First-principles data

Y3As2 (space group P-3m1)
functional: r2SCAN+rVV10
average QTAIM charge of Y: 1.33 e
average QTAIM charge of As: -2.00 e

AuSc3 (space group Pnma)
functional: r2SCAN
average QTAIM charge of Sc: 1.23 e
average QTAIM charge of Au: -3.15 e

FeMnTi (space group Imma)
functional: r2SCAN
average QTAIM charge of Ti: 1.24 e
average QTAIM charge of Mn: -0.47 e
average QTAIM charge of Fe: -0.77 e

LaPS4 (space group P21/m)
functional: r2SCAN+rVV10
average QTAIM charge of La: 1.96 e
average QTAIM charge of P: 1.65 e
average QTAIM charge of S: -0.90 e

C2H8BiGeNS4 (space group P21)
functional: r2SCAN+rVV10
average QTAIM charge of N: -1.12 e
average QTAIM charge of H: 0.17 e
average QTAIM charge of Bi: 1.41 e
average QTAIM charge of Ge: 1.42 e
average QTAIM charge of C: 0.26 e
average QTAIM charge of S: -0.89 e

Ru4TaZr3 (space group Pmmm)
functional: r2SCAN
average QTAIM charge of Zr: 1.55 e
average QTAIM charge of Ta: 1.14 e
average QTAIM charge of Ru: -1.45 e

Sr4Pd3Sn (space group Pmm2)
functional: r2SCAN
average QTAIM charge of Sr: 1.31 e
average QTAIM charge of Pd: -1.38 e
average QTAIM charge of Sn: -1.09 e

Ga2Ni3Y (space group P6/mmm)
functional: r2SCAN
average QTAIM charge of Y: 1.73 e
average QTAIM charge of Ni: -0.55 e
average QTAIM charge of Ga: -0.04 e

PdRh6Cr2 (space group C2/m)
functional: r2SCAN
average QTAIM charge of Cr: 1.01 e
average QTAIM charge of Rh: -0.28 e
average QTAIM charge of Pd: -0.36 e

MnK6Te4 (space group P63mc)
functional: r2SCAN+rVV10
average QTAIM charge of K: 0.78 e
average QTAIM charge of Mn: 0.91 e
average QTAIM charge of Te: -1.40 e

Cu2As2Se5 (space group C2/m)
functional: r2SCAN+rVV10
average QTAIM charge of Cu: 0.51 e
average QTAIM charge of As: 0.53 e
average QTAIM charge of Se: -0.42 e

orthorhombic silicon diphosphide (space group Pnma)
functional: r2SCAN+rVV10
average QTAIM charge of Si: 2.00 e
average QTAIM charge of P: -1.00 e

In2Cs2As2O7 (space group Imm2)
functional: r2SCAN
average QTAIM charge of Cs: 0.89 e
average QTAIM charge of In: 1.88 e
average QTAIM charge of As: 1.70 e
average QTAIM charge of O: -1.28 e

AgPH2S4 (space group P1)
functional: r2SCAN
average QTAIM charge of Ag: 0.46 e
average QTAIM charge of P: 1.74 e
average QTAIM charge of H: 0.05 e
average QTAIM charge of S: -0.57 e

BiNa2K4Sb (space group P-6m2)
functional: r2SCAN+rVV10
average QTAIM charge of K: 0.71 e
average QTAIM charge of Na: 0.75 e
average QTAIM charge of Bi: -2.14 e
average QTAIM charge of Sb: -2.18 e

Zn6Au5Ag (space group Immm)
functional: r2SCAN
average QTAIM charge of Ag: -0.10 e
average QTAIM charge of Au: -0.67 e
average QTAIM charge of Zn: 0.58 e

AgPtPd2Ca4 (space group R-3m)
functional: r2SCAN
average QTAIM charge of Ca: 1.35 e
average QTAIM charge of Pd: -1.33 e
average QTAIM charge of Pt: -1.73 e
average QTAIM charge of Ag: -0.99 e

In5Fe2Nb4 (space group P2/m)
functional: r2SCAN
average QTAIM charge of Nb: 0.71 e
average QTAIM charge of Fe: -0.69 e
average QTAIM charge of In: -0.29 e

Rh3Er2Ge (space group R-3m)
functional: r2SCAN
average QTAIM charge of Er: 1.52 e
average QTAIM charge of Rh: -0.97 e
average QTAIM charge of Ge: -0.11 e

Sn2CrSr3O9 (space group C2/m)
functional: r2SCAN+U
average QTAIM charge of Sr: 1.64 e
average QTAIM charge of Cr: 2.13 e
average QTAIM charge of Sn: 2.61 e
average QTAIM charge of O: -1.36 e

Cs2CePuSe4 (space group P2/m)
functional: r2SCAN+rVV10
average QTAIM charge of Cs: 0.77 e
average QTAIM charge of Ce: 1.81 e
average QTAIM charge of Pu: 1.76 e
average QTAIM charge of Se: -1.28 e

Ca3Ga5 (space group Cmcm)
functional: r2SCAN
average QTAIM charge of Ca: 1.34 e
average QTAIM charge of Ga: -0.80 e

TiCu4Zn (space group F-43m)
functional: r2SCAN
average QTAIM charge of Ti: 1.43 e
average QTAIM charge of Cu: -0.37 e
average QTAIM charge of Zn: 0.03 e

Mg2Ag2Zn (space group C2/m)
functional: r2SCAN
average QTAIM charge of Mg: 1.51 e
average QTAIM charge of Ag: -1.21 e
average QTAIM charge of Zn: -0.60 e

Ti2IrPt5 (space group Pbam)
functional: r2SCAN
average QTAIM charge of Ti: 1.69 e
average QTAIM charge of Ir: -0.48 e
average QTAIM charge of Pt: -0.58 e

CaRhZnGa2 (space group I-4m2)
functional: r2SCAN
average QTAIM charge of Ca: 1.41 e
average QTAIM charge of Rh: -0.90 e
average QTAIM charge of Zn: -0.02 e
average QTAIM charge of Ga: -0.25 e

Ti2SeS3 (space group Pm)
functional: r2SCAN+rVV10
average QTAIM charge of Ti: 1.82 e
average QTAIM charge of Se: -0.79 e
average QTAIM charge of S: -0.95 e

C7H14ClN10NdO6 (space group P-1)
functional: r2SCAN+rVV10
average QTAIM charge of Nd: 2.35 e
average QTAIM charge of C: 1.13 e
average QTAIM charge of O: -1.27 e
average QTAIM charge of N: -0.63 e
average QTAIM charge of H: 0.32 e
average QTAIM charge of Cl: -0.76 e

half-Heusler IrHfAs
functional: r2SCAN
average QTAIM charge of Hf: 1.80 e
average QTAIM charge of Ir: -1.39 e
average QTAIM charge of As: -0.41 e

Nb3Rh2Ir3 (space group Immm)
functional: r2SCAN
average QTAIM charge of Nb: 1.37 e
average QTAIM charge of Rh: -0.47 e
average QTAIM charge of Ir: -1.06 e

AmGaTeO6 (space group P-31c)
functional: r2SCAN
average QTAIM charge of Ga: 2.02 e
average QTAIM charge of Am: 2.26 e
average QTAIM charge of Te: 3.43 e
average QTAIM charge of O: -1.28 e

SnLaSr (space group P63/mmc)
functional: r2SCAN
average QTAIM charge of Sr: 1.12 e
average QTAIM charge of La: 1.06 e
average QTAIM charge of Sn: -2.17 e